Si(111) with a full monolayer of H, one bound to each top Si atom, surface Si atom (bonded to 4 Si; 0.8 Å below the surface's top heavy atom; one of 9 alike)
functional: PBEsol ΔSCF on r2SCAN+rVV10 geometries
Si 2p3/2 core ionization energy (vacuum-level reference, calibrated using one measured peak): 104.14 eV
ΔBE(Si 2p3/2) vs. the substrate peak: 0.02 eV